PbGe3 [P3m1, trigonal] / PET-OMAD-S (machine-learned potential) / frequency of the lowest Γ-point optical mode (negative values denote imaginary frequencies): 13.82 cm⁻¹
Sr3Bi2 [P-3m1, trigonal] / DFT-HSE06 / calculated direct gap Eg,dir: 0.639 eV